Computed values

At the ωB97M-V//ωB97X-D3(BJ) level, gaseous Ni(CO)2(PMe3) (name: dicarbonyl(trimethylphosphine)nickel) shows a change in the cation's energy on relaxing from the neutral's geometry of -0.67 eV and a change in the anion's energy on relaxing from the neutral's geometry of -0.14 eV. At the ωB97M-V//ωB97X-D3(BJ) level, gaseous RhCp(NCMe) (name: (acetonitrile)(cyclopentadienyl)rhodium) shows a change in the cation's energy on relaxing from the neutral's geometry of -0.30 eV. At the ωB97M-V//ωB97X-D3(BJ) level, gaseous Fe(OH)2 (name: dihydroxoiron) shows a change in the cation's energy on relaxing from the neutral's geometry of -0.33 eV and a change in the anion's energy on relaxing from the neutral's geometry of -0.14 eV. According to ωB97M-V//ωB97X-D3(BJ), gaseous V(NMe2) (name: (dimethylamido)vanadium) has a change in the cation's energy on relaxing from the neutral's geometry of -0.12 eV and a change in the anion's energy on relaxing from the neutral's geometry of -0.04 eV. At the ωB97M-V//ωB97X-D3(BJ) level, gaseous GeMe2Cl2 (name: dichlorodimethylgermane) shows a change in the cation's energy on relaxing from the neutral's geometry of -0.53 eV. According to ωB97M-V//ωB97X-D3(BJ), gaseous RuHCl2 (name: dichlorohydridoruthenium) has a change in the cation's energy on relaxing from the neutral's geometry of -0.42 eV and a change in the anion's energy on relaxing from the neutral's geometry of -0.18 eV. According to ωB97M-V//ωB97X-D3(BJ), gaseous GaCl2(OMe) (name: dichloro(methoxo)gallium) has a change in the cation's energy on relaxing from the neutral's geometry of -0.70 eV and a change in the anion's energy on relaxing from the neutral's geometry of -1.41 eV. At the ωB97M-V//ωB97X-D3(BJ) level, gaseous IrO2I (name: iododioxoiridium) shows a change in the cation's energy on relaxing from the neutral's geometry of -0.04 eV and a change in the anion's energy on relaxing from the neutral's geometry of -0.39 eV. At the ωB97M-V//ωB97X-D3(BJ) level, gaseous IrCp(C2H4)2 (name: (cyclopentadienyl)bis(ethylene)iridium) shows a change in the cation's energy on relaxing from the neutral's geometry of -0.63 eV. According to ωB97M-V//ωB97X-D3(BJ), gaseous Mg(NMe2) (name: (dimethylamido)magnesium) (remark: a ground state's spin is unsure) has a change in the cation's energy on relaxing from the neutral's geometry of -0.10 eV. According to ωB97M-V//ωB97X-D3(BJ), gaseous RuS (name: ruthenium monosulfide) (remark: a ground state's spin is unsure) has a change in the cation's energy on relaxing from the neutral's geometry of -0.02 eV. At the ωB97M-V//ωB97X-D3(BJ) level, gaseous SiF(NH2)2 (name: diamidofluorosilicon) shows a change in the cation's energy on relaxing from the neutral's geometry of -1.70 eV and a change in the anion's energy on relaxing from the neutral's geometry of -0.63 eV. According to ωB97M-V//ωB97X-D3(BJ), gaseous i-C3F7I (name: heptafluoro-2-iodopropane) has a change in the cation's energy on relaxing from the neutral's geometry of -0.18 eV and a change in the anion's energy on relaxing from the neutral's geometry of -1.48 eV. According to ωB97M-V//ωB97X-D3(BJ), gaseous Ge(OH)(hfac) (name: (hexafluoroacetylacetonato)(hydroxo)germanium) has a change in the cation's energy on relaxing from the neutral's geometry of -0.81 eV and a change in the anion's energy on relaxing from the neutral's geometry of -0.67 eV. According to ωB97M-V//ωB97X-D3(BJ), gaseous Ta(CF3)Cl4 (name: tetrachloro(trifluoromethyl)tantalum) has a change in the cation's energy on relaxing from the neutral's geometry of -1.93 eV and a change in the anion's energy on relaxing from the neutral's geometry of -0.50 eV. At the ωB97M-V//ωB97X-D3(BJ) level, gaseous NEtMe2 (name: ethyldimethylamine) shows a change in the cation's energy on relaxing from the neutral's geometry of -0.72 eV.